| Crystal | Symmetry | Case | Method | Remark | Result | experimental value |
|---|---|---|---|---|---|---|
| CsTl2Fe3O6 | P21 | double counting: following, kelvin: 600 | r2SCAN+DMFT at 600 K, paramagnetic | - | energy gap from paramagnetic DMFT 2.0 eV; largest persistent on-site moment along one axis in the paramagnetic DMFT solution 4.60 Bohr magnetons; largest unscreened (instantaneous) local moment along one axis within DMFT 4.64 Bohr magnetons | - |
| NbGdSiN4 | Pna2_1 | - | r2SCAN | - | crystallographic density D_x 5.98 g/cm³; formation energy with respect to competing phases 90 meV atom⁻¹; atomization energy per atom 6.24 eV per atom | - |
| NbAuSe4 | P6_3/mmc | - | r2SCAN+rVV10 | - | formation energy -0.4 eV per atom | - |
| MnDySi | Pnma | - | r2SCAN | - | formation energy -0.7 eV per atom | - |
| Al6Mn5WSi6 | P4mm | - | r2SCAN | - | B_0 187 GPa | - |
| CdScCeH7 | P4/nmm | - | r2SCAN+rVV10 | - | mean atomic volume 9 Å³/atom | - |
| orthorhombic W3Al2O12 | - | - | r2SCAN+U | - | shear modulus G 42 GPa; modulus of elasticity 100 GPa | - |
| PdSc5H4 | P4/mmm | - | r2SCAN | - | mean atomic volume 14 Å³/atom | - |
| WGaLaO6 | P2_1/m | - | r2SCAN | - | crystallographic density D_x 7.07 g/cm³; formation energy with respect to competing phases 49 meV atom⁻¹; atomization energy per atom 6.25 eV per atom | - |
| Co2TiH6 | Immm | - | r2SCAN | - | crystallographic density D_x 5.17 g/cm³; formation energy with respect to competing phases 133 meV atom⁻¹; atomization energy per atom 3.18 eV per atom; DOS at E_F 0.10 per eV per atom | - |
| CsAg2F6 | I422 | - | r2SCAN | - | mean atomic volume 18 Å³/atom | - |
| Zn5Ta3Ba | P-6m2 | - | r2SCAN | - | formation energy 0.1 eV per atom | - |
| GeSe3S | Ama2 | - | r2SCAN | - | mean atomic volume 30 Å³/atom | - |
| Al2Co | I4/mmm | - | r2SCAN | - | total magnetic moment per atom 0.0 μ_B/atom | - |
| Bi3Sn2Sc | P4/nmm | - | r2SCAN+rVV10 | - | crystallographic density D_x 8.73 g/cm³; formation energy with respect to competing phases 154 meV atom⁻¹; atomization energy per atom 3.26 eV per atom; DOS at E_F 0.57 per eV per atom | - |
| TaGa2O5 | P-1 | - | r2SCAN | - | total magnetic moment per atom 0.0 μ_B/atom | - |
| Ga2O3 | Fddd | - | DD-RSH-CAM with spin-orbit coupling | - | calculated electronic band gap 5.6 eV | Ga2O3 (β, C2/m): band gap = 4.8 eV (298 K) |
| Na5Hf3Ti4Te14 | R-3m | - | r2SCAN | the magnetic order is undecided | max. atomic moment 0.95 Bohr magnetons; saturation magnetization 0.07 T; magnitude of the spin polarization at the Fermi level 50 %; magnetic energy difference ΔE = E_other − E_FM (lowest-energy other order) 0.0 meV per magnetic atom | - |
| ZrV6O8 | I-42m | - | r2SCAN+U | - | B_0 140 GPa | - |
| Gd2Si2O7 | P2_1/c | - | r2SCAN | - | altermagnetic (AM) stabilisation energy ΔE = min(E_non-AM) − min(E_AM) -0.3 meV per magnetic atom | - |
| LiAlC2N4 | Pbcn | - | derived from diffusion Monte Carlo on cohesion (with LDA's fixed nodes) and from the RPA on formation and cohesion (on r2SCAN's orbitals) | - | RPA underestimate of E_coh 0.31 eV per atom | - |
| tetragonal zircon VBiO4 | - | - | r2SCAN | - | formation energy -2.1 eV per atom | - |
| Sr3BiO5 | P1 | - | r2SCAN | - | formation energy -2.4 eV per atom | - |
| Zn3Sb2P4 | Pna2_1 | - | r2SCAN+rVV10 | - | calculated electronic band gap 0.8 eV | - |